| crystal | space group | case | theory | remark | result | experiment |
|---|---|---|---|---|---|---|
| Al4Fe2Mn | No. 166 | at p = 15 GPa | PET-OMat-S (machine-learned potential) | - | atomic volume 12.3 Å³/atom | - |
| CdMg2S4Zn | No. 8 | - | PET-MAD-S 1.6 (machine-learned potential) | without LO-TO splitting | highest-frequency Γ mode without LO–TO splitting 355 1/cm | - |
| CMn2 | No. 58 | uniaxial strain ∥ [010]: +1.6% | SCAN | - | electronic density of states near the Fermi level (within about 0.2 eV) 0.457 states/eV per atom; spin polarization near the Fermi level -17.87 %; maximum local spin moment 2.756 μB | - |
| AlO3Y | No. 62 | (001) biaxial strain, ε = -0.5% | hybrid DFT (HSE06) | - | theoretical VBM–CBM gap 7.43 eV | - |
| CV2 | P-3m1 | -2% biaxial strain in the (11-20) plane | hybrid DFT (HSE06) | - | theoretical VBM–CBM gap 0.00 eV | unstrained VC0.5 (alloy, orthorhombic, Pbcn): band gap = 0 eV (a metal, no gap) |
| GeNi3Pd2Si3 | No. 38 | +3.6% [010]/[100] shear strain | TASK | - | electronic density of states near the Fermi level (within about 0.2 eV) 0.311 states/eV per atom | - |
| In2SnGeGa2Te6 | Amm2 | - | PET-OMat-S (machine-learned potential) | - | atomic volume 29.4 Å³/atom | - |
| Au3In3Ni3Pd | No. 156 | under biaxial strain of -2.4% in the (0001) plane, other dimensions fixed | PET-OMat-S (machine-learned potential) | - | total energy per atom referenced to zero strain 17.62 meV per atom; ⟨σ∥⟩ (tension positive) -7.054 GPa | - |